otherwise uncovered (110) surface of GaAs, reaction H* + H* → H2(g) (recombinative desorption) at two bonded surface atoms (Ga-H and As-H), 1.35 nm² surface cell / r²SCAN+rVV10 / net charge of the reacting As atom from Bader analysis of the transition state: -0.55 e / net charge of the reacting Ga atom from Bader analysis of the transition state: 0.80 e
clean AlAs(110), reaction Sb (adatom) + As (top layer) → Sb (top layer) + As (adatom) (an adatom's exchange into the top layer), 1.36 nm² cell / r²SCAN+rVV10 / net charge of the reacting As atom from Bader analysis of the transition state: -0.89 e / net charge of the reacting Sb atom from Bader analysis of the transition state: -0.98 e